Simulation summary

Task: estimate the r2SCAN+rVV10 result for RbCoMn3O8 in R-3m, no. 166 (remark: the magnetic order is undecided).
Answer: magnetization M 0.69 μ_B/atom

Task: estimate the r2SCAN+U result for Hg2AlCrF5 in Cmmm, no. 65.
Answer: crystal density 6.01 g/cm^3 and decomposition energy ΔE_d (compound minus competing phases) 62 meV per atom

Task: estimate the hybrid DFT (HSE06) result for CsAu2As in Pnma, no. 62.
Answer: theoretical energy band gap 2.12 eV

Q: What does PBE force theorem give for CrTiO3 in R3c (transition: Curie)?
A: The θ_CW (magnetic force theorem) is 560 K, the force-theorem magnon bandwidth is 212 meV and the D_sw (magnetic force theorem) is 492 meV Å².

Q: What does r2SCANh give for Li3CuBe2Se4 in I-42m, no. 121?
A: The atomic volume is 16.8 Å^3/atom.

Q: What does DFT (r2SCAN) give for Li3NiH6 in R-3m, no. 166?
A: The crystal density is 1.79 g/cm^3, the decomposition energy ΔE_d (compound minus competing phases) is 75 meV per atom, the atomization energy per atom is 2.60 eV atom⁻¹ and the Fermi-level density of states is 0.17 per eV per atom.

Q: What does DFT (r2SCAN) give for MnCuP in Pnma, no. 62?
A: The formation energy from the elements is -0.38 eV atom⁻¹.

Q: What does DFT (r2SCAN) give for cryolite-type Na3ScCl6?
A: The crystal density is 2.31 g/cm^3, the decomposition energy ΔE_d (compound minus competing phases) is -2 meV per atom and the atomization energy per atom is 3.75 eV atom⁻¹.

Task: estimate the DFT-PBE result for TaIrGe in Pnma, no. 62.
Answer: magnetization M 0.00 μ_B/atom

Q: What does r2SCAN+rVV10 give for ordered Sn0.2Ge0.8Te in I4/mmm, no. 139?
A: The magnetization M is 0.00 μ_B/atom.

Task: estimate the DFT (r2SCAN) result for ScCo2C2 in P6_3/mmc, no. 194.
Answer: formation energy from the elements -0.23 eV atom⁻¹

Task: estimate the DFT (r2SCAN) result for CaLu2HfO6 in Pmn2_1, no. 31 (spin polarisation off).
Answer: formation energy from the elements -3.58 eV atom⁻¹

Q: What does DFT (r2SCAN) give for TaPtSi in P-62m?
A: The magnetization M is 0.00 μ_B/atom.

Q: What does HSE06 with spin-orbit coupling give for Ra2AcNbO6 in C2/m, no. 12?
A: The difference between the direct and fundamental band gaps (HSE06+SOC) is 0.06 eV and the decrease in the HSE06 bandgap on including SOC is 0.12 eV.

Q: What does r2SCAN+U give for FeMoO(PO4) in Pnma, no. 62?
A: The theoretical smallest direct gap is 2.95 eV.

Q: What does DFT-PBE give for VCl3 in Fddd?
A: The crystal density is 2.55 g/cm^3, the decomposition energy ΔE_d (compound minus competing phases) is 13 meV per atom, the atomization energy per atom is 3.70 eV atom⁻¹ and the Fermi-level density of states is 1.08 per eV per atom.
In the lab, VCl3 (R-3) shows a density of 2.82 g/cm³ (293 K, pyknometry) and a cohesive energy of 3.76 eV per atom (heats of formation).